{"formula": "wurtzite gallium nitride", "sg": "P63mc", "case": "germanium substitutional on gallium adjacent to interstitial nitrogen (Ge_Ga–N_i), charge +1, spin 1/2, about C1 symmetry, nucleus: N with 1 N at 1.33 Å and 2 Ga at 1.89 to 1.90 Å, part of the defect and with the most spin", "xc": "HSE06", "¹⁴N isotropic hyperfine coupling constant [MHz]": 21.3, "¹⁴N dipolar HFCC A_dip (A∥ = A_iso + 2A_dip) [MHz]": 28.2, "e²Qq/h (¹⁴N) [MHz]": -4.04, "quadrupole asymmetry parameter": 0.21, "Voronoi spin population of the atom [electrons]": 0.523, "s-orbital spin population in the atom's PAW sphere [electrons]": 0.014}
{"formula": "HZO", "sg": "Pc", "case": "gallium substitutional on hafnium adjacent to a nitrogen substitutional on oxygen (GaHf–NO), polar orthorhombic phase, Hf and Zr in alternate (001) planes, charge +3, spin 1/2, on the O site with 1 Hf and 2 Zr at a mean 2.11 Å, about C1 symmetry, nucleus: N with 2 O at 1.30 to 1.35 Å and 1 Ga at 1.93 Å, part of the defect and with the most spin", "xc": "r²SCAN on HSE06 geometries", "remark": "in a test radical the isotropic part was over 25% off the all-electron value", "¹⁴N isotropic hyperfine coupling constant [MHz]": 54.9, "¹⁴N dipolar HFCC A_dip (A∥ = A_iso + 2A_dip) [MHz]": 32.4}
{"formula": "zinc-blende boron nitride", "case": "silicon substitutional on boron adjacent to a nitrogen-site vacancy (SiB–VN), charge -1, spin 1/2, about C1 symmetry, nucleus: N with 3 B at 1.54 to 1.56 Å and 1 Si at 1.89 Å, 4.03 Å from the atom with the most spin", "xc": "r²SCAN on HSE06 geometries", "remark": "in a test radical the isotropic part was over 25% off the all-electron value", "¹⁴N isotropic hyperfine coupling constant [MHz]": 16.2, "¹⁴N dipolar HFCC A_dip (A∥ = A_iso + 2A_dip) [MHz]": 2.26}
{"formula": "A-type lanthanum oxide", "case": "nitrogen substitutional on oxygen adjacent to interstitial hydrogen (N_O–H_i), charge -1, spin 1/2, on the O site with 6 La at a mean 2.73 Å, about C3v symmetry, nucleus: N with 1 H at 1.05 Å and 6 La at 2.67 to 2.83 Å, part of the defect, 1.05 Å from the atom with the most spin", "xc": "DD-PBE0 on HSE06 geometries", "remark": "this charge is never the stable one", "¹⁴N isotropic hyperfine coupling constant [MHz]": 2.63, "¹⁴N dipolar HFCC A_dip (A∥ = A_iso + 2A_dip) [MHz]": 1.93, "e²Qq/h (¹⁴N) [MHz]": 2.89, "Voronoi spin population of the atom [electrons]": 0.051}
{"formula": "beta-silicon nitride", "case": "technetium substitutional on silicon (TcSi), charge +2, spin 1/2, about Cs symmetry, nucleus: N with 2 Si at 1.79 Å and 1 Tc at 1.85 Å, 1.85 Å from the atom with the most spin", "xc": "PBEsol on HSE06 geometries", "¹⁴N isotropic hyperfine coupling constant [MHz]": 2.98, "¹⁴N dipolar HFCC A_dip (A∥ = A_iso + 2A_dip) [MHz]": 9.55, "e²Qq/h (¹⁴N) [MHz]": -1.17, "Voronoi spin population of the atom [electrons]": 0.185}
{"formula": "wurtzite aluminum nitride", "case": "scandium substitutional on aluminum adjacent to an aluminum-site vacancy (ScAl–VAl), charge 0, spin 3/2, about Cs symmetry, nucleus: N with 3 Al at 1.87 to 1.89 Å, with the most spin, mean of 2 alike", "xc": "r²SCAN on HSE06 geometries", "remark": "in a test radical the isotropic part was over 25% off the all-electron value", "¹⁴N isotropic hyperfine coupling constant [MHz]": 16.8, "¹⁴N dipolar HFCC A_dip (A∥ = A_iso + 2A_dip) [MHz]": 11.3}
{"formula": "zinc-blende gallium phosphide", "case": "nitrogen substitutional on phosphorus adjacent to a gallium-site vacancy (NP–VGa), charge -2, spin 1/2, about C1 symmetry, nucleus: N with 3 Ga at 1.91 Å, part of the defect, 4.11 Å from the atom with the most spin", "xc": "PBEsol on HSE06 geometries", "¹⁴N isotropic hyperfine coupling constant [MHz]": -0.02, "¹⁴N dipolar HFCC A_dip (A∥ = A_iso + 2A_dip) [MHz]": 0.19, "e²Qq/h (¹⁴N) [MHz]": -3.26, "Voronoi spin population of the atom [electrons]": 0.004}
{"formula": "Si2N2O", "sg": "Cmc21", "case": "B on Si's site next to N on O's site, charge 0, spin 1, about C1 symmetry, nucleus: N with 3 Si at 1.71 to 1.73 Å, 2.79 Å from the atom with the most spin", "xc": "HSE06", "¹⁴N isotropic hyperfine coupling constant [MHz]": 2.65, "¹⁴N dipolar HFCC A_dip (A∥ = A_iso + 2A_dip) [MHz]": 1.16, "e²Qq/h (¹⁴N) [MHz]": -2.18, "quadrupole asymmetry parameter": 0.11, "Voronoi spin population of the atom [electrons]": 0.038, "s-orbital spin population in the atom's PAW sphere [electrons]": 0.002}
{"formula": "diamond-cubic germanium", "case": "substitutional carbon adjacent to substitutional nitrogen (CGe–NGe), at the measured lattice, charge -2, spin 1/2, about C1 symmetry, nucleus: N with 1 C at 1.24 Å and 1 Ge at 1.86 Å, part of the defect, 4.2 Å from the atom with the most spin", "xc": "PBEsol on HSE06 geometries", "remark": "probably depends on the cell's size", "¹⁴N isotropic hyperfine coupling constant [MHz]": 1.38, "¹⁴N dipolar HFCC A_dip (A∥ = A_iso + 2A_dip) [MHz]": 0.01, "Voronoi spin population of the atom [electrons]": 0.001}
{"formula": "bixbyite indium oxide", "case": "nitrogen substitutional on oxygen adjacent to a zinc substitutional on indium (NO–ZnIn), charge +1, spin 1/2, on the In site with 6 O at a mean 2.19 Å, about C1 symmetry, nucleus: N with 1 O at 1.37 Å and 2 In at 2.27 to 2.29 Å, part of the defect and with the most spin", "xc": "HSE06", "¹⁴N isotropic hyperfine coupling constant [MHz]": 30.7, "¹⁴N dipolar HFCC A_dip (A∥ = A_iso + 2A_dip) [MHz]": 34.5, "e²Qq/h (¹⁴N) [MHz]": -5.77, "quadrupole asymmetry parameter": 0.62, "Voronoi spin population of the atom [electrons]": 0.669, "s-orbital spin population in the atom's PAW sphere [electrons]": 0.019}
{"formula": "alpha-alumina", "case": "hafnium substitutional on aluminum adjacent to a nitrogen substitutional on oxygen (HfAl–NO), charge -1, spin 1/2, about C1 symmetry, nucleus: N with 3 Al at 1.82 to 1.92 Å and 1 Hf at 2.05 Å, part of the defect, 2.05 Å from the atom with the most spin", "xc": "r²SCAN on HSE06 geometries", "remark": "in a test radical the isotropic part was over 25% off the all-electron value", "¹⁴N isotropic hyperfine coupling constant [MHz]": -0.53, "¹⁴N dipolar HFCC A_dip (A∥ = A_iso + 2A_dip) [MHz]": 0.29}